Simulation summary

Task: estimate the TM result for B₃N₂As (P3m1).
Answer: density of states within about 0.4 eV of the Fermi level 0.085 states/eV per atom

Q: What does r2SCAN give for vanadium incorporated on the Fe sublattice in Sr₃Fe₂GaO₉ (P-3m1) (1 out of 6)?
A: The substitution energy is -4.8 eV.

Task: estimate the LDA result for a (001) film of CaPd2Sn (about 11 Å thick (on the ordered crystal's own axes), with Cd for the outermost Ca).
Answer: density of states within about 0.2 eV of the Fermi level 0.502 states/eV per atom

Q: What does TASK give for Zn4TeSe3 (I4mm)?
A: The hole mass (harmonic mean over directions) is 0.451 m_e.

Q: What does BEEF-vdW give for Ta₁₆V₂N₉ (C2/m) (intermediate pair)?
A: The density of states within about 0.4 eV of the Fermi level is 0.431 states/eV per atom.

Q: What does BEEF-vdW give for a PtSbSe(010) slab (Pmn2₁) (20.7-Å-thick slab)?
A: The density of states within about 0.2 eV of the Fermi level is 0.490 states/eV per atom.

Task: estimate the BEEF-vdW result for the (10-10) surface of SrLa2Cu6 (P6/mmm) (6.4 Å film) (remark: doubtful: it includes the strain energy of another functional's geometry).
Answer: surface energy 1.1 J/m2

Q: What does PET-OMat-S (machine-learned potential) give for a neutral Sn vacancy (site 3 of 6) in Sn2GeSi (Pm) (24-atom cell, from the pure elements)?
A: The formation energy is 1.5 eV.

Task: estimate the HSE06 result for a Pt₅Pd(110) slab (P4/mmm) (3.9-Å-thick slab).
Answer: calculated band gap 0.0 eV

Task: estimate the HSE06 result for the (100) surface of Sc5SiSe4 (I4/m) (12.8 Å film).
Answer: work function 2.9 eV

Task: estimate the PBEsol result for the (110) surface of RuCoCu2 (P4/mmm) (3.5 Å film).
Answer: mean distance to the nearest neighbour 2.356 Å, distance between the film's outermost nuclei 1.781 Å and shortest distance between two atoms 2.258 Å

Q: What does PBEsol give for a SrH₂PbO₂Br₂(010) slab (Cm) (10.1-Å-thick slab)?
A: The calculated band gap is 3.2 eV.

Q: What does PBEsol+DMFT give for the point defect Pb_Al (8-fold site) in MnIr₂Al₃ (P4/mmm) (1 out of 12)?
A: The largest lasting moment of a d shell in the paramagnet is 2.616 μB and the largest instantaneous moment of a d shell is 2.987 μB.

Task: estimate the r2SCAN result for the (0001) surface of Sc4Ir2Rh (R-3m) (7.3 Å film).
Answer: work function 2.8 eV

Q: What does r2SCAN give for InGa3AlSb5 (Cm)?
A: The formation energy is -0.2 eV/atom.

Q: What does SevenNet-0 (machine-learned potential) give for SrS₃ (Aea2) (remark: doubtful: it relaxed to a cell whose proportions differ from the given one's by over 8%)?
A: The volume is 26 Å³/atom.